DD-r²SCAN + one-dimensional multiphonon theory with HSE06 coupling run on HfZrO4 (Pc), F on O's site next to interstitial H, on the O site with 1 Hf + 2 Zr neighbours at a mean 2.11 Å, net spin 1 μB at charge +1 and 0 μB at charge 0, in a metastable form at charge 0 (remark: one charge is never the lowest (negative U); from an extrapolated curve; other routes probably dominate; near or past the s-wave limit, so it only shows fast capture; such values missed their lab check badly, and real capture can be far faster) finished: σn(T = 300 K) for direct multiphonon capture of an electron at a defect of charge +1 = 3.9e-14 cm²
DFT (r2SCAN) run on amorphous InZnO_x (In/Zn = 1/2), O atom (bonded to 2 In and 2 Zn; to 3 In and 1 Zn without the defect; 2.52 Å from the defect) at interstitial H (charge +1; as a hydroxyl; nearest metals Zn at 2.3 Å, Zn at 2.4 Å, In at 2.5 Å, Zn at 2.5 Å and Zn at 2.6 Å) (remark: such values missed their lab check; a learned potential made the glass) finished: ¹⁷O C_Q = -1.08 MHz, ηQ = 0.67
PBEsol on HSE06 geometries run on α-Al2O3 (R-3c), Hf on Al's site next to N on O's site, charge +1, spin 1/2, about C1 symmetry, nucleus: Al with 5 O at 1.81 to 2.04 Å and 1 N at 1.93 Å, 1.93 Å from the atom with the most spin (remark: the isotropic part lacks core polarization) finished: isotropic component of the aluminum-27 hyperfine interaction = -20.5 MHz, ²⁷Al anisotropic hyperfine constant b (A∥ = a + 2b) = 1.15 MHz
harmonic transition-state theory on r²SCAN+rVV10//rev-vdW-DF2 run on reaction SiH3CH3* → CH3* + SiH3* on Co/Si-terminated CoSi(100) precovered with 1.9 (EtCp) per nm², slab cell with a surface area of 1.56 nm² (remark: the same calculation in rev-vdW-DF2 missed its lab check on clean surfaces' barriers; it may split as it lands; the slab's lower magnetic state isn't used) finished: log10 of the forward rate constant in s⁻¹ at 200 °C = 1.5, log10 of the forward rate constant in s⁻¹ at 300 °C = 3.3, log10 of the forward rate constant in s⁻¹ at 400 °C = 4.6
ωB97M-V/C-PCM//B3LYP-D4 run on the aqueous cleavage of the Si-O bond of Si(OH)F2-OSiH3 (a cluster model of SiO2) by H3PO4, 3 further explicit waters, etchant at 1 mol/L, associative path (remark: this method missed its lab check; the change with temperature is unreliable) finished: lg(k/s⁻¹) per bond from Eyring theory at 80 °C and c(etchant) = 1 mol/L = 3.5
rev-vdW-DF2 run on dissociation of adsorbed N2H4 into adsorbed NH2NH and H on Ir(111) at an EtCp precoverage of 1.9 nm⁻², slab cell with a surface area of 1.61 nm² (remark: this method missed its lab check on clean surfaces' barriers; the clean surface's cell may differ in width) finished: transition-state energy relative to that on the clean surface, both referenced to the gas phase = 0.48 eV
DFT (PBEsol) run on polar Pca2₁ phase of HfO2 with 12.5 cat.% Y and compensating vacancies on 3.12% of O sites, epitaxially strained to the (111) plane of the polar phase at -2% biaxial strain, in its own lowest-energy orientation, single Hf28Y4O62 SQS (remark: not checked against measurements) finished: computed VBM–CBM gap (counting any defect levels) = 3.90 eV
rev-vdW-DF2//r²SCAN+rVV10 run on fluorinated bixbyite In2O3(111) with 3.4 F/nm², ligand transfer F* + Ga(NMe2)3 → NMe2* + GaF(NMe2)2, which hands NMe2 to a top In atom (originally bonded to 3 O and 3 F), 1.78 nm² slab cell (remark: r2SCAN+rVV10 missed its lab check on barriers; a higher saddle may lie on the way; the reagent may bind far more strongly at the surface's O) finished: Ea from the adsorbed state = 2.06 eV
TASK on r²SCAN geometries run on crystalline germanium (Fd-3m) with 3.4×10²⁰ cm⁻³ of vanadium impurities occupying 0.781% of the lattice sites, periodic dopants in charge state q = 0, undoped lattice parameters from r2SCAN, w/o SOC, CB edge taken as Ec(L) (remark: not checked against measurements) finished: hole–dopant scattering potential (rms matrix element × cell volume) for states 0.48 Å⁻¹ apart and 0.28 eV from the band edge = 65 eV Å³
harmonic transition-state theory on r²SCAN+rVV10//rev-vdW-DF2 run on dissociation of adsorbed SiHCl3 into adsorbed SiHCl2 and adsorbed Cl on Ni-terminated δ-Ni2Si(100), axes ordered b < a < c, at a CO precoverage of 5.7 nm⁻², slab cell with a surface area of 1.05 nm² (remark: the same calculation in rev-vdW-DF2 missed its lab check on clean surfaces' barriers; the layer rearranges into a higher form than its reference, and a lower one may exist; the saddle has no imaginary mode on a rigid slab; the barrier may be too low, as DFT didn't follow the whole path) finished: log10 of the backward rate constant in site⁻¹ s⁻¹ at 300 °C and unit coverages = 1.4
RPBE//rev-vdW-DF2 run on the reaction Ru(cymene)(tmm)* → Ru(cyclo[C(CH(CH3)2)CHCHC(CH2)CHCH])(tmm)* + H* on Ru(0001) precovered with 7.5 NH per nm², 1.59 nm² cell, cymene: p-cymene, tmm: trimethylenemethane (remark: the layer has a lower arrangement that the search missed; it binds differently on the clean surface) finished: transition-state energy relative to that on the clean surface, both referenced to the gas phase = 1.56 eV
r²SCAN+rVV10 run on α-cristobalite SiO2(101) with 4.9 single silanols per nm², band of the O-H stretch of weakly hydrogen-bonded OH bonded to Si (the lower in wavenumber of 2 such; 2 modes per cell) at the reacting site before the step O-SiMe3* + Si2Cl6 → O-Si(SiCl3)Cl2* + SiMe3Cl (earlier: SiMe3(NMe2) binds at O-H and loses NMe2 as HNMe2; SiCl3 = trichlorosilyl), 1.6 nm² cell (remark: such values missed their lab check in r2SCAN+rVV10) finished: mean harmonic wavenumber weighted by IR intensity = 3692 cm-1, harmonic freq. (deuterated, H → D) = 2689 cm-1
r²SCAN + T-matrix and Boltzmann transport run on beta-trisilicon tetranitride, interstitial Fe atom, defects with charge +2 and 4 unpaired electrons, no phonon scattering by free carriers, mean over crystal directions (remark: this method missed its lab check on dopants that give free carriers; the defect's scattering is probably a little low; leaves out scattering by the defect's spin or reorientation; this method makes the pure crystal's conductivity far too high; a defect's relative effect may be much too large; rough, as an atom is too loosely held to be harmonic) finished: defect concentration at which κ_latt(300 K) is 10% below its defect-free value = 1.5e+19 cm⁻³, defect concentration at which κ_latt(300 K) is 50% below its defect-free value = 2.2e+20 cm⁻³
DFT (PBEsol) run on Cl diffusion along the fcc Cu Σ3[1-10](111) STGB (remark: the same calculation in r2SCAN missed its lab check) finished: ΔE_seg (reference: most stable solute site in bulk Cu, negative = segregation favored) = 0.00 eV
LAK with a full core hole on r²SCAN geometries run on a-InGaZnO (In:Ga:Zn = 5:1:6), O atom (neighbours Zn at 1.90 Å (which has 3 O), Zn at 1.95 Å (4 O), Zn at 1.98 Å (4 O), Zn at 2.09 Å (4 O); 2.61 Å from the defect) at an O vacancy (charge +2; the missing O was bonded to 2 In and 2 Zn; nearest metals Zn at 2.1 Å, In at 2.2 Å, In at 2.6 Å, Zn at 2.8 Å and Zn at 3.1 Å), spectrum broadened by 1 eV, photon energies calibrated using the experimental ZnO peak (remark: not checked against measurements; a learned potential made the glass) finished: O K-edge absorption cross section at the 1st of 3 peaks = 1.09 Mb, O K-edge absorption cross section at the 2nd of 3 peaks = 0.72 Mb, O K-edge XANES intensity at the top of peak 3 of 3 (as a cross section) = 0.37 Mb
PBEsol ΔSCF on r²SCAN+rVV10 geometries run on bare InP(110), C atom (in C2H5; bonded to 3 H and C) of the adsorbed product of the step ZnEt2 → ZnEt* + Et*, coverage 0.68 per nm² (remark: not checked against measurements; the product may have lower forms) finished: C 1s BE shift relative to C bonded to 3 H and C in isolated gas-phase DEZ = -1.18 eV